DFT results

compound & symmetry & case & functional & remark & result \\
\hline
rhombohedral BiSb3Te6 & R3m & +1% uniaxial deformation along [1-100] & PBE+D3(BJ) & - & strain-induced change in total energy 0.490 meV atom⁻¹; stress along the uniaxial loading direction (positive for tension) 0.491 GPa \\
Al2Cu & I4/mmm & +1% uniaxial strain along [100] & DFT (PBEsol) & doubtful & strain-induced change in total energy 0.578 meV atom⁻¹ \\
Mg2ZnO3 & P-3m1 & +2.4% biaxial strain in the (0001) plane & rigid-ion Morse (force field) & - & strain-induced change in total energy 11.42 meV atom⁻¹; mean in-plane stress σ∥ (positive = tensile) 7.814 GPa \\
orthorhombic Ti2ZrBa3O9 & Amm2 & under biaxial strain of -1% in the (001) plane & DFT (r2SCAN) & - & strain-induced change in total energy 3.054 meV atom⁻¹; mean in-plane stress σ∥ (positive = tensile) -3.683 GPa \\
monoclinic ordered Rb0.5Na0.5HO & Pm & -3% strain along [001], no Poisson relaxation & DFT (PBE) & - & strain-induced change in total energy 1.341 meV atom⁻¹; stress along the uniaxial loading direction (positive for tension) -0.795 GPa \\
trigonal ordered Mg0.25Zn0.75O & P3m1 & +4.5% uniaxial deformation along [0001] & PET-OMAD-S (machine-learned potential) & - & strain-induced change in total energy 10.46 meV atom⁻¹; stress along the uniaxial loading direction (positive for tension) 6.548 GPa \\
hexagonal ordered W0.5Mo0.5SSe & P-6m2 & under biaxial strain of +1.5% in the (0001) plane & r²SCAN+rVV10 & - & strain-induced change in total energy 6.832 meV atom⁻¹; mean in-plane stress σ∥ (positive = tensile) 3.768 GPa \\
trigonal Nb2BiSbS4 & P-3m1 & under biaxial strain of +1% in the (0001) plane & DFT (r2SCAN) & - & strain-induced change in total energy 2.683 meV atom⁻¹; mean in-plane stress σ∥ (positive = tensile) 2.047 GPa \\
cubic SrTiO3 & Pm-3m & -1% uniaxial strain along [110] & PET-OMat-S+D3(BJ) (machine-learned potential) & - & strain-induced change in total energy 1.042 meV atom⁻¹; stress along the uniaxial loading direction (positive for tension) -2.807 GPa \\
trigonal Al2GaP3 & P3m1 & -2.4% biaxial strain in (0001), no Poisson relaxation & PET-OMat-S+D3(BJ) (machine-learned potential) & - & strain-induced change in total energy 16.46 meV atom⁻¹; mean in-plane stress σ∥ (positive = tensile) -5.677 GPa \\
wurtzite indium mononitride & P63mc & under biaxial strain of -1% in the (11-20) plane & PW91 & - & strain-induced change in total energy 1.893 meV atom⁻¹; mean in-plane stress σ∥ (positive = tensile) -1.878 GPa \\
tetragonal AlZr2 & I4/mcm & +1.6% biaxial strain in (001), no Poisson relaxation & EAM (force field) & - & strain-induced change in total energy 6.737 meV atom⁻¹; mean in-plane stress σ∥ (positive = tensile) 3.036 GPa \\
monoclinic Cu5Ni3 & P2/m & under biaxial strain of +0.75% in the (010) plane & EAM (force field) & - & strain-induced change in total energy 1.142 meV atom⁻¹; mean in-plane stress σ∥ (positive = tensile) 2.081 GPa \\
tetragonal Ni3Co3FeMn & P-4m2 & +2% biaxial strain in (001), no Poisson relaxation & MEAM (force field) & - & strain-induced change in total energy 11.02 meV atom⁻¹; mean in-plane stress σ∥ (positive = tensile) 7.462 GPa \\
GeSc2SeTe3 & Imm2 & -0.8% uniaxial strain along [010] & DFT (PBE) & - & strain-induced change in total energy 0.659 meV atom⁻¹; stress along the uniaxial loading direction (positive for tension) -0.949 GPa \\
HgZnSSe & P3m1 & -4.5% biaxial strain in the (0001) plane, other dimensions held & SevenNet-0 (machine-learned potential) & - & strain-induced change in total energy 39.61 meV atom⁻¹; mean in-plane stress σ∥ (positive = tensile) -6.275 GPa \\
Pt2PdNiSi4 & Pm & +1.5% biaxial strain in the (001) plane & MACE-MPA-0 (machine-learned potential) & - & strain-induced change in total energy 4.373 meV atom⁻¹; mean in-plane stress σ∥ (positive = tensile) 3.169 GPa \\
orthorhombic SnPb2S2Te & Immm & -4.5% biaxial strain in (001), no Poisson relaxation & DFT (PBE) & - & strain-induced change in total energy 45.43 meV atom⁻¹; mean in-plane stress σ∥ (positive = tensile) -6.117 GPa \\
trigonal InAl5Sb6 & P31m & under biaxial strain of -1% in the (0001) plane & DFT (PBE) & - & strain-induced change in total energy 2.139 meV atom⁻¹; mean in-plane stress σ∥ (positive = tensile) -1.113 GPa \\
platinum ditelluride (PtTe2) & - & two-dimensional crystal, in-plane εxx = εyy = +2% & optB88-vdW & - & strain-induced change in total energy 9.463 meV atom⁻¹; avg. in-plane σ2D (tension > 0) 1.561 N/m \\
HfO2 & P42/nmc & -3% biaxial strain in the (001) plane, other dimensions held & MACE-MPA-0 (machine-learned potential) & - & strain-induced change in total energy 40.41 meV atom⁻¹; mean in-plane stress σ∥ (positive = tensile) -20.50 GPa \\
rhombohedral GaIn6As7 & R3m & under biaxial strain of -0.5% in the (0001) plane & DFT (PBE) & - & strain-induced change in total energy 0.496 meV atom⁻¹; mean in-plane stress σ∥ (positive = tensile) -0.538 GPa \\
rhombohedral yttrium monoaluminate (YAlO3) & R32 & under biaxial strain of -1% in the (0001) plane & MACE-MPA-0 (machine-learned potential) & - & strain-induced change in total energy 2.489 meV atom⁻¹; mean in-plane stress σ∥ (positive = tensile) -3.439 GPa \\
tetragonal ordered HgSe0.8Te0.2 & I-4m2 & +1% uniaxial deformation along [001] & DFT-LDA & - & strain-induced change in total energy 0.195 meV atom⁻¹; stress along the uniaxial loading direction (positive for tension) 0.221 GPa \\
monoclinic Si2CGe & Cm & +2.4% strain along [100], no Poisson relaxation & PET-OMAD-S (machine-learned potential) & - & strain-induced change in total energy 5.998 meV atom⁻¹; stress along the uniaxial loading direction (positive for tension) 5.270 GPa \\
monoclinic ordered Ge0.5Si0.5O2 & P21/c & +0.75% uniaxial deformation along [001] & PET-MAD-S 1.6+D3(BJ) (machine-learned potential) & - & strain-induced change in total energy 0.533 meV atom⁻¹; stress along the uniaxial loading direction (positive for tension) 2.659 GPa \\
Cd4HfSnO8 & P2/m & -1% biaxial strain in the (010) plane & MACE-MPA-0 (machine-learned potential) & - & strain-induced change in total energy 2.156 meV atom⁻¹; mean in-plane stress σ∥ (positive = tensile) -2.624 GPa \\
trigonal ordered WSe1.25Te0.75 & P3m1 & -1% uniaxial deformation along [1-100] & SevenNet-0+D3(BJ) (machine-learned potential) & - & strain-induced change in total energy 0.523 meV atom⁻¹; stress along the uniaxial loading direction (positive for tension) -0.773 GPa \\
molybdenum(IV) sulfide (MoS2) & - & two-dimensional crystal, uniaxially strained in-plane by +0.8%, normal to a shortest lattice vector & DFT (PBE) & - & strain-induced change in total energy 0.623 meV atom⁻¹; uniaxial stress (tension positive) 0.975 N/m \\
orthorhombic Ti3SrBa2O9 & Amm2 & under biaxial strain of -0.5% in the (001) plane & DFT (PBEsol) & - & strain-induced change in total energy 0.826 meV atom⁻¹; mean in-plane stress σ∥ (positive = tensile) -1.867 GPa \\
tetragonal IrLaSi3 & I4mm & under biaxial strain of -2.25% in the (110) plane & MACE-MPA-0 (machine-learned potential) & - & strain-induced change in total energy 13.61 meV atom⁻¹; mean in-plane stress σ∥ (positive = tensile) -5.288 GPa \\
orthorhombic zirconium oxide (ZrO2) & Pca21 & -3% biaxial strain in (001), no Poisson relaxation & CHGNet 0.3.0 (machine-learned potential) & - & strain-induced change in total energy 29.96 meV atom⁻¹; mean in-plane stress σ∥ (positive = tensile) -14.87 GPa \\